an N vacancy close to the Si3N4/GaN interface for the two polar orientations of GaN (a-Si3N4/GaN(000-1) N-face, interface 2, 1.8 Å into the a-Si3N4, site bonded to 3 Si) was studied in hybrid DFT (HSE06) (remark: one site in one model; shallow levels aren't counted), where its stable charge with the Fermi level at the VBM of GaN equals 3 e and its stable charge with the Fermi level at the CBM of GaN equals -1 e.

N on O's site near the interface of SiO2 on the polar faces of GaN (2.0 Å into the amorphous SiO2 from interface 2, the N face, (000-1), of GaN against SiO2, at a site bonded to 1 Ga + 1 Si) was studied in hybrid DFT (HSE06) (remark: one site in one model; shallow levels aren't counted), where its stable charge with the Fermi level at the VBM of GaN equals 2 e and its stable charge with the Fermi level at the CBM of GaN equals -1 e.

Within DFT (r2SCAN), V_Ga close to the coherent Al0.25Ga0.75N/GaN(0001) heterointerface, Al0.25Ga0.75N strained to GaN (GaN side of interface 2, the N-face (000-1) of GaN facing Al0.25Ga0.75N, 4.2 Å in, 4 N neighbours) (remark: one site in one model; shallow levels aren't counted; the defect moves or rebonds away from this site; includes a wider rearrangement of the stack) is found to have a stable charge with the Fermi level at the VBM of GaN of 3 e and a stable charge with the Fermi level at the CBM of GaN of -3 e.

Within DFT (r2SCAN), Ge on Ga's site with added H near the interface of Al2O3 on GaN(0001) (interface 1 (Al2O3 on Ga-polar GaN(0001)), 3.5 Å into the GaN) (remark: one site in one model; shallow levels aren't counted; the passivant doesn't stay bonded at the defect; its depth differs with its charge) is found to have a stable charge with the Fermi level at the VBM of GaN of 2 e and a stable charge with the Fermi level at the CBM of GaN of 0.00 e.